DFT (PBEsol) run on rhombohedral Ru4Nb3C6 (R-3m) finished: formation energy = -0.08 eV per atom
DFT (r2SCAN) run on tetragonal SrB2S4 (I4/m) finished: formation energy = -1.05 eV per atom
DFT (PBEsol) run on rhombohedral Zn4SSe2Te (R3m) finished: formation energy = -0.60 eV per atom
N12 run on PbSnTe2 (P-1), P-1 order (remark: doubtful: it includes the strain energy of another functional's geometry) finished: formation energy = -0.26 eV per atom